First-principles data

Calculations on the (100) surface of WCo2Pt (space group I-4m2) (3.7 Å film) with r²SCAN+rVV10 (remark: doubtful: it includes the strain energy of another functional's geometry) yield a surface energy per unit area of 3.06 J m-2.

Calculations on the Ca3Pd2Ag(110) surface (space group P4/mmm, #123) (5.0 Å slab) with PET-OMat-S (machine-learned potential) yield a surface energy per unit area of 0.55 J m-2.

Calculations on the (010) facet of lithium azide (LiN3) (8.2 Å slab) with DFT-HSE06 yield a surface energy per unit area of 0.16 J m-2.

With DFT-PBEsol, we obtain for the (110) surface of MgPd2Cu (space group Fm-3m) (10.7 Å film) a surface energy per unit area of 1.50 J m-2.

With PET-OMat-S (machine-learned potential), we obtain for the Mn2Fe5Co(100) surface (space group I4mm, #107) (9.8 Å slab) a surface energy per unit area of 2.46 J m-2.

With PET-OMat-S+D3(BJ) (machine-learned potential), we obtain for the barium dicarbide(010) surface (space group C2/c, #15) (9.4 Å slab) a surface energy per unit area of 0.71 J m-2.

Calculations on the CaMg2AsSb(11-20) surface (space group P3m1, #156) (13.5 Å slab) with DFT-PBEsol yield a surface energy per unit area of 0.75 J m-2.

Calculations on the Ba2SrS3(001) surface (space group Immm, #71) (13.2 Å slab) with DFT-HSE06 yield a surface energy per unit area of 0.66 J m-2.

With WC, we obtain for the (101) surface of PtCuGa4 (space group P4/mmm) (10.1 Å film) (remark: doubtful: it includes the strain energy of another functional's geometry) a surface energy per unit area of 1.15 J m-2.

Calculations on the (100) surface of Sc3CAs (space group Cmcm) (5.3 Å film) with r²SCAN+SOC (remark: doubtful: it includes the strain energy of another functional's geometry) yield a surface energy per unit area of 1.78 J m-2.

With r²SCAN+D3(BJ), we obtain for the strontium zirconium trioxide(110) surface (space group C2/c, #15) (11.1 Å slab) a surface energy per unit area of 1.85 J m-2.

With DFT-PBEsol, we obtain for the In4PAsSb2(11-20) surface (space group P3m1, #156) (4.4 Å slab) a surface energy per unit area of 0.37 J m-2.

Calculations on the La3Pd2CuIn3(10-10) surface (space group P-62m, #189) (13.2 Å slab) with DFT-HSE06 (remark: doubtful: it includes the strain energy of another functional's geometry) yield a surface energy per unit area of 1.13 J m-2.

With SevenNet-0 (machine-learned potential), we obtain for the La2Cr2CSi2(100) surface (space group I4/mmm, #139) (9.9 Å slab) a surface energy per unit area of 0.86 J m-2.

Calculations on the ZnVO3(010) surface (space group Cmcm, #63) (5.1 Å slab) with DFT-HSE06 yield a surface energy per unit area of 0.72 J m-2.

With DFT-r2SCAN, we obtain for the CaLa2Ru(100) surface (space group C2/m, #12) (6.3 Å slab) a surface energy per unit area of 0.44 J m-2.